AlN in the flat-layer P6_3/mmc-type hexagonal structure (planarity imposed), 8.33% of cation sites occupied by Nd, fully relaxed, single Al₄₄Nd₄N₄₈ SQS | r2SCAN+rVV10 | Al effective coordination number: 4.3 | mean bond length at Al sites: 1.949 angstrom | Nd effective coordination number: 4.9 | mean bond length at Nd sites: 2.284 angstrom | N effective coordination number: 4.1 | mean bond length at N sites: 1.954 angstrom
rock salt AlN with Mg on 16.7% of the cation sites and Hf on 16.7% of the cation sites, stress-free, one quasi-random Al32Mg8Hf8N48 cell | r2SCAN+rVV10 | Al effective coordination number: 5.8 | mean bond length at Al sites: 2.058 angstrom | Hf effective coordination number: 5.9 | mean bond length at Hf sites: 2.145 angstrom | Mg effective coordination number: 5.8 | mean bond length at Mg sites: 2.145 angstrom